Computed values

compound  case  method  remark  change in electron Schottky barrier height on polarization reversal (P away from minus toward the electrode) [eV]
a shorted capacitor of polar (Pca21) Hf0.5Zr0.5O2 (001) between W(110) electrodes  8 cation planes thick, ordered alloy, bcc W strained to fit the film, abrupt single-domain model, polarization counted from cubic fluorite, with 1/6 O added for each outermost cation at its top interface, at the top electrode  TASK on r2SCAN+rVV10 geometries  the same calculation in r2SCAN+rVV10 missed its lab check; includes any change in the interface's bonding  -0.28